Calculations on the reaction MoCl4* → MoCl3* + Cl* on Mo(110) precovered with 7.1 NH per nm² (1.12 nm² cell) with harmonic transition-state theory on RPBE//rev-vdW-DF2 (remark: the layer rearranges into a higher form than its reference, and a lower one may exist; it may split as it lands; the layer has a lower arrangement that the search missed; the barrier may be far too high, as the path may not begin at the reactant's lowest pose; the search may have missed a lower arrangement of the layer; may be too fast, as any rise to the separated fragments isn't counted) yield a decadic logarithm of the forward rate coefficient in s⁻¹ at 200 °C of 6.3, a decadic logarithm of the forward rate coefficient in s⁻¹ at 300 °C of 7.4 and a decadic logarithm of the forward rate coefficient in s⁻¹ at 400 °C of 8.2.

Calculations on the surface step Ru(CH2CHCHCH2)(CO)3* + O* → Ru(CO)3* + CH2CHCHCH2O* on the (0001) face of ruthenium with harmonic transition-state theory on rev-vdW-DF2 (remark: this method missed its lab check on barriers; the saddle is only one stage's, and another may be higher; a much lower path may exist; DFT didn't follow the whole path) yield a log10 of the site-normalized forward rate constant in s⁻¹ at unit coverages, 200 °C of -14.2, a log10 of the site-normalized forward rate constant in s⁻¹ at unit coverages, 300 °C of -9.3, a log10 of the site-normalized forward rate constant in s⁻¹ at unit coverages, 400 °C of -5.8 and a log10 of the backward rate constant in site⁻¹ s⁻¹ at 300 °C and unit coverages of -1.1.